amorphous SiO2 with 4.1 OH per nm², reaction O-H* + MoO2Cl2 → O-MoO2Cl* + HCl at a full inhibitor layer of pyridine (bound by pyridine → pyridine*; 2.1 per nm²), less one molecule per cell,, 1.45 nm² cell; optB88-vdW//r²SCAN+rVV10 (remark: not checked against measurements; one patch of a glass that a learned potential made; the slab has a lower form); ΔETS (vs. separated reactants) -0.25 eV; barrier height measured from the adsorbed state 0.95 eV; ΔE_rxn (separated reactants → adsorbed products) -0.44 eV; energy of the separated products relative to the separated reactants -0.07 eV
amorphous TiO2, reaction Ti-O + HF → Ti-F + H-O of one molecule with one Ti-O bond, at one 1.78 Å bond picked for a low transition state, with the attacked Ti bonded to 5 O, and the leaving O to 2 Ti at an angle of 131° to the bond; PBE0-D3(BJ) on r²SCAN+rVV10 geometries (remark: a learned potential made the glass; the attacked bond doesn't fully break); computed transition-state band gap at Γ 4.96 eV; computed supercell band gap at Γ in the product state 4.90 eV
MoNCl adsorbed on Mo/N-terminated β-Mo2N(001); rev-vdW-DF2; shortest bond from adsorbate Mo to surface Mo 2.66 angstrom; shortest adsorbate-to-substrate Cl–Mo bond distance 2.56 angstrom; shortest adsorbate-to-substrate N–Mo bond distance 1.98 angstrom; d_Mo–Cl of the adsorbed species 2.44 angstrom; d_Mo–N of the adsorbed species 1.78 angstrom
MeCHO adsorbed on bare θ-TaN(0001), ending in Ta, 1.12 intact molecules per nm²; rev-vdW-DF2 (remark: the surface is metastable, as it has a lower form); shortest O(adsorbate)-Ta(surface) bond length 2.12 angstrom
single O vacancy in the near-interface region of an amorphous Al2O3/(-201)-oriented β-Ga2O3 structure, 0.8 Å into the β-Ga2O3 from interface 2, at a site bonded to 3 Ga; r2SCAN meta-GGA (remark: one site in one model; includes a wider rearrangement of the stack; the same calculation in HSE06 missed its lab check); disproportionation energy U_eff for 2 D^q → D^(q+1) + D^(q−1), q = +1 -0.69 eV
Ag solute atom in the Σ7 (321)/[-111] symmetric tilt GB in face-centred cubic Cu, one Cu atom replaced by solute per 0.96 nm² of GB, 0.5 Å from the boundary plane; r2SCAN meta-GGA (remark: this method missed its lab check); solute segregation energy, referenced to a substitutional site in bulk Cu (negative values favour segregation) -0.31 eV
a-In–Ga–Zn–O with cation ratio In:Ga:Zn = 10:1:1, O atom (bonded to 3 In and 1 Zn; 3.79 Å from the defect) at an O vacancy holding two H (charge +2; as one H on metal and a hydroxyl; the missing O was bonded to 4 In; nearest metals In at 2.1 Å, In at 2.2 Å, In at 2.3 Å, In at 2.3 Å and In at 3.4 Å); LAK on r²SCAN geometries (remark: such values missed their lab check; a learned potential made the glass); ¹⁷O quadrupolar coupling constant C_Q -1.96 MHz
amorphous In-Ga-Zn oxide (In:Ga:Zn = 1:1:2), O atom (bonded to 1 In and 3 Zn; 2.58 Å from the defect) at an O vacancy holding two H (charge 0; as two H on metals; the missing O was bonded to 2 In and 2 Zn; nearest metals Zn at 2.1 Å, Zn at 2.2 Å, In at 2.2 Å, In at 2.5 Å and Zn at 3.5 Å); HSE06 on r²SCAN geometries (remark: such values missed their lab check; a learned potential made the glass); ¹⁷O quadrupolar coupling constant C_Q 0.83 MHz
gas-phase ion-pair formation e⁻ + HfCl(OEt) → HfCl⁺ + OEt⁻ + e⁻; PBE0-D3(BJ)//ωB97X-D3(BJ) (remark: not checked against measurements; the spin-orbit correction may lower a closed shell slightly too much); minimum energy thermochemically required for the reaction at 0 K 10.61 eV
scandium-doped tetragonal Hf0.5Zr0.5O2 (space group P42/nmc) with Sc on 6.25% of its cation sites and compensating vacancies on 1.56% of its O sites, unstressed, disorder represented by a single Hf15Zr15Sc2O63 quasirandom cell; HSE06 hybrid DFT (remark: not checked against measurements); ε∞ (mean) 4.56
gaseous COBr2, name: carbonyl bromide; ωB97M-V//ωB97X-D3(BJ) (remark: not checked against measurements); adiabatic ionization energy (AIE) with the cation as a loose complex of fragments 10.39 eV; VEA 0.05 eV; AEA 1.88 eV
reduced-density amorphous InGaZnO4 (ρ = 4.75 g cm⁻³), O atom (bonded to 1 In, 1 Ga and 1 Zn at 1.82 to 2.05 Å), defect-free quenched configuration #6; r2SCAN meta-GGA (remark: such values missed their lab check; a learned potential made the glass); ¹⁷O quadrupolar coupling constant C_Q 4.36 MHz; η (EFG) 0.71
reaction Al(CH3CH(CH2)CH3)2(acac)* → Al(CH3CH(CH2)CH3)(acac)* + CH3CH(CH2)CH3* on Al-terminated θ-CuAl2(001), acac: acetylacetonate; harmonic transition-state theory on RPBE//rev-vdW-DF2 (remark: the saddle has no imaginary mode on a rigid slab); log10(kf/s⁻¹) at 200 °C 4.7; log10(kf/s⁻¹) at 300 °C 6.1; log10(kf/s⁻¹) at 400 °C 7.1; log10 of the reverse reaction rate per site in s⁻¹ at unit coverages and 300 °C -0.6; log10 of the fraction of gas-phase collisions with the surface that lead to reaction at 300 °C -16.0
wurtzite-phase AlN in which 12.5% of the cations are replaced by magnesium and 12.5% by zirconium, with the substituents filling entire cation columns along the polar axis, σ = 0, Al36Mg6Zr6N48 supercell, monodomain; r²SCAN+rVV10 (remark: not checked against measurements); piezoelectric stress constant e33 1.99 C/m²; piezoelectric stress constant e31 -0.72 C/m²; piezoelectric stress constant e15 -0.29 C/m²; clamped-film piezoelectric coefficient e31,f -1.50 C/m²
diamond cubic elemental silicon (Fd-3m, #227), tantalum interstitial; DD-RSH-CAM (remark: a lower state may be missing; spin-orbit coupling matters here, and is left out; less sure for a partly filled d or f shell; this method missed its lab check); acceptor ionization energy (0/-1) 0.95 eV; trap depth Ec − Et (0/-1) 0.14 eV; vs measured: Si (Fd-3m): defect level below the conduction band = 0.22 eV (for Ta, acceptor, interstitial)
*CH3C(O)O → *CH2C(O)O + *H over Rh(211); RPBE//rev-vdW-DF2; forward barrier Ea,fwd, referenced to the adsorbed reactant 1.67 eV
transition state for formation of Pt(SiH3)Cl(CO)2 and SiH3Cl from PtCl2(CO)2 and Si2H6 by homogeneous vapor-phase silylation, step 1 of 2 on the singlet surface; ωB97X-D3(BJ); Pt–Cl distance (bond broken in the reaction) 2.37 angstrom; platinum-chlorine bond order from Mayer analysis for the bond that the reaction breaks 0.72; d(Si–Si) of the breaking bond 2.47 angstrom; Mayer bond order of the breaking Si–Si bond 0.86; Pt-Si bond distance (bond that forms during the reaction) 2.71 angstrom; Pt-Si MBO (bond formed on reaction) 0.19
solid Ga(C7H13N2)(Me)2 (C7H13N2 has SMILES CN=C(C)C=C(C)[N-]C), molecular crystal, space group Pmmn, 2 formula units per primitive cell, hypothetical packing copied from the Al analogue; rev-vdW-DF2; average Ga–N bond length 1.981 angstrom; average Ga–C bond length 1.987 angstrom; min. intermol. H-H dist. 2.21 angstrom; smallest intermolecular N–H separation 2.81 angstrom; smallest intermolecular C–H separation 2.97 angstrom
amorphous HfOF2 model, reaction Hf* + F* + CH4(g) → Hf(CH3)* + HF(g) at a top Hf atom (originally bonded to 6 F), 1.39 nm² slab cell; HSE06-D3(BJ)//r²SCAN+rVV10 (remark: not checked against measurements; one site of one small amorphous model); ligand-uptake reaction energy 2.26 eV
Ta (Im-3m), free-standing 1.17 nm thick (110) film, 5 atomic layers, with 6.5 O atoms/nm² adsorbed in an ordered layer on the top face, 300 K, current along [1-1-1]; RPBE on rescaled r²SCAN geometries (remark: not checked against measurements); width-normalised Sharvin conductance GSh/W 15.0 G₀/nm; ballistic Landauer conductance per cross-sectional area G/A 0.987 ×10¹⁵ S/m²; Sharvin conductance per unit area relative to the bulk value 0.584; conductivity normalised by its bulk value at the same constant τ 0.328; G_bal/G_bal,clean along the same crystal direction 0.807
reaction MoH2Cp2* → MoH2(cyclo[CCHCHCHCH])(Cp)* + H* on Mo(110) precovered with 11.4 O per nm², slab cell with a surface area of 1.75 nm²; harmonic transition-state theory on optB88-vdW//rev-vdW-DF2 (remark: the same calculation in rev-vdW-DF2 missed its lab check on clean surfaces' barriers; the layer has a lower arrangement that the search missed; the barrier may be far too high, as the path may not begin at the reactant's lowest pose; the layer rearranges into a higher form than its reference, and a lower one may exist; may be too fast, as any rise to the separated fragments isn't counted); log10(kf/s⁻¹) at 200 °C 3.2; log10(kf/s⁻¹) at 300 °C 5.2; log10(kf/s⁻¹) at 400 °C 6.6; common logarithm of the reaction probability per surface collision from the gas phase at 300 °C, layer blocking not included 0.0
C49 hafnium disilicide (Cmcm, #63); r²SCAN + SOC (remark: not checked against measurements); squared Drude plasma frequency (ħω_p)² along a 17.6 eV²; ħ²ω_p² (Drude, E ∥ b) 6.84 eV²; square of the intraband plasma energy along the c axis 21.0 eV²
pristine (-111) facet of m-HfO2, C atom (bonded to 2 H, C and Zn, and to Hf of the surface) of intact adsorbed ZnEt2, surface concentration Γ = 0.76 nm⁻²; HSE06 ΔSCF on r²SCAN+rVV10 geometries (remark: its lab check passed, but had no case like this); C 1s core-level binding energy (CLBE, from the surface's pre-adsorption vacuum level, aligned to one measured peak) 288.69 eV
hydroxylated m-ZrO2(-111) at a bridging OH coverage of 4.5 nm⁻², Cl atom (bonded to Mo, and to Zr of the surface; accepting an H bond from O) of intact adsorbed MoO2Cl2, surface concentration Γ = 0.75 nm⁻²; PBEsol ΔSCF on r²SCAN+rVV10 geometries (remark: its lab check passed, but had no case like this; a bond of the surface opens); Cl 2p3/2 core-level binding energy (CLBE, from the surface's pre-adsorption vacuum level, aligned to one measured peak) 203.10 eV